DFT results

Q: What does PET-OMat-S (machine-learned potential) give for Al4 N1 P3 (space group Cm, no. 8)?
A: The GH is 52.63 GPa, the polycrystalline Young's modulus (Hill) is 132.9 GPa, the highest Gamma-point phonon wavenumber of the calculated cell is 615.6 cm⁻¹, the Poisson's ratio (Hill) is 0.263, the Vickers hardness predicted by an empirical model is 7.947 GPa and the longitudinal wave speed cL in a polycrystal is 8.080 km/s.

Q: What does SevenNet-l3i5 (machine-learned potential) give for F6 Sn1 Sr1 (space group R-3, no. 148)?
A: The GH is 10.60 GPa, the polycrystalline Young's modulus (Hill) is 23.33 GPa, the elastic stiffness coefficient c11 is 22.87 GPa, the elastic stiffness coefficient c12 is -6.15 GPa, the elastic stiffness coefficient c13 is 9.84 GPa and the elastic stiffness coefficient c33 is 28.33 GPa.

Q: What does MACE-MPA-0 (machine-learned potential) give for Sr2AgSn3 (space group Cm)?
A: The GH is 13.48 GPa, the polycrystalline Young's modulus (Hill) is 35.63 GPa, the Poisson's ratio (Hill) is 0.321, the longitudinal wave speed cL in a polycrystal is 2.923 km/s, the transverse acoustic velocity vT in polycrystalline form is 1.500 km/s and the θD^el is 161.8 K.

Task: estimate the PET-OMat-S (machine-learned potential) result for Na3 P2 Sb1 Sr3 (space group P-62m, no. 189).
Answer: GH 25.76 GPa, polycrystalline Young's modulus (Hill) 61.66 GPa, elastic stiffness coefficient c11 63.68 GPa, elastic stiffness coefficient c12 15.85 GPa, elastic stiffness coefficient c13 17.65 GPa and elastic stiffness coefficient c33 76.54 GPa

Task: estimate the PET-OMAD-S (machine-learned potential) result for CrB-type strontium monosilicide (space group Cmcm, no. 63).
Answer: GH 28.13 GPa, polycrystalline Young's modulus (Hill) 69.25 GPa, highest Gamma-point phonon wavenumber of the calculated cell 355.1 cm⁻¹, Poisson's ratio (Hill) 0.231, longitudinal wave speed cL in a polycrystal 4.729 km/s and transverse acoustic velocity vT in polycrystalline form 2.798 km/s

Q: What does MACE-MPA-0 (machine-learned potential) give for O1 Sb1 Y1 Zn1 (space group R-3m, no. 166)?
A: The GH is 23.33 GPa, the polycrystalline Young's modulus (Hill) is 62.38 GPa, the elastic stiffness coefficient c11 is 88.37 GPa, the elastic stiffness coefficient c12 is 48.22 GPa, the elastic stiffness coefficient c13 is 51.20 GPa and the elastic stiffness coefficient c33 is 96.14 GPa.

Task: estimate the PET-MAD-S 1.6 (machine-learned potential) result for Mg2 P1 Rb2 Sb1 (space group P4mm, no. 99).
Answer: GH 18.11 GPa, polycrystalline Young's modulus (Hill) 43.77 GPa, elastic stiffness coefficient c11 63.19 GPa, elastic stiffness coefficient c12 6.53 GPa, elastic stiffness coefficient c13 13.26 GPa and elastic stiffness coefficient c33 37.04 GPa

Task: estimate the optB88-vdW result for Au1 Na1 Te1 (space group F-43m, no. 216).
Answer: GH 19.99 GPa, polycrystalline Young's modulus (Hill) 53.02 GPa, elastic stiffness coefficient c11 68.66 GPa, elastic stiffness coefficient c12 41.94 GPa, elastic stiffness coefficient c44 26.19 GPa and Poisson's ratio (Hill) 0.326